Calculated properties

According to r2SCAN+rVV10, the reaction SiMe2(NMe2)2 → SiMe2(NMe2)* + NMe2* (SiMe2(NMe2)2 = bis(dimethylamino)dimethylsilane) on model Ru native oxide: disordered RuO₂ overlayer on Ru(0001), 3.8 OH per nm² (1.57 nm² cell) (remark: one patch of a glass that a learned potential made) has a Si-N distance at the transition state (a bond that the reaction breaks) of 2.32 Å and a lower bound on the transition state's imaginary frequency of 169 cm-1. According to r2SCAN+rVV10, the reaction SiMe2(nBu)(NMe2) → SiMe2(nBu)* + NMe2* (SiMe2(nBu)(NMe2) = butyl(dimethylamino)dimethylsilane) on bare TiN(100) surface (1.16 nm² cell) (remark: crowded by its periodic images) has a Si-N distance at the transition state (a bond that the reaction breaks) of 1.98 Å and a lower bound on the transition state's imaginary frequency of 114 cm-1. According to r2SCAN+rVV10, the reaction C4H12NSi* + NH3 → C4H14N2Si + H* at a full inhibitor layer of bis(dimethylamino)dimethylsilane (bound by SiMe2(NMe2)2 + H* → SiC4H12N* + C2H7N; 0.7 per nm²) on SiOCH, modeled as methylated amorphous SiO₂ with 2.8 Si-CH₃ and 1.4 OH per nm² (1.45 nm² cell) (remark: one patch of a glass that a learned potential made; the slab may have a lower form) has a Si-N distance at the transition state (a bond that the reaction forms) of 1.92 Å, a H-O distance at the transition state (a bond that the reaction forms) of 1.80 Å, a N-H distance at the transition state (a bond that the reaction breaks) of 1.03 Å, a Si-O distance at the transition state (a bond that the reaction breaks) of 2.34 Å, a lower bound on the transition state's imaginary frequency of 129 cm-1 and a zero-point correction to the transition-state energy (relative to the separated reactants) of 0.15 eV. At the r2SCAN+rVV10 level, the reaction Si-H* + SiH3(NSi2H6) → Si-NSi2H6* + SiH4 (ligand's swap with surface hydrogen) on Si(100)-(2×1), with one H on each dimer atom (1.18 nm² cell) (remark: the saddle covers only part of the step) shows a Si-N distance at the transition state (a bond that the reaction forms) of 2.09 Å, a Si-H distance at the transition state (a bond that the reaction forms) of 2.00 Å, a Si-H distance at the transition state (a bond that the reaction breaks) of 1.59 Å and a Si-N distance at the transition state (a bond that the reaction breaks) of 1.83 Å. According to r2SCAN+rVV10, the reaction SiMe3(NMe2) → SiMe3* + NMe2* (SiMe3(NMe2) = (dimethylamino)trimethylsilane) on bare NiSi(010), in the setting Pnma, whose b is the shortest axis (1.13 nm² cell) (remark: the slab has a lower form) has a Si-N distance at the transition state (a bond that the reaction breaks) of 2.23 Å and a lower bound on the transition state's imaginary frequency of 133 cm-1. At the r2SCAN+rVV10 level, the reaction SiH3(NSi2H6) → SiH3* + NSi2H6* on clean Cu(111) (0.88 nm² cell) shows a Si-N distance at the transition state (a bond that the reaction breaks) of 2.51 Å and a lower bound on the transition state's imaginary frequency of 244 cm-1.